First-principles data

Formula; Symmetry; Case; Method; Density of states within about 0.4 eV of the Fermi level [states/eV per atom]
Pd₅SiY; No. 123; neutral Si on the Pd site (Si_Pd) (11-fold site), 28-atom cell; optB88-vdW; 0.301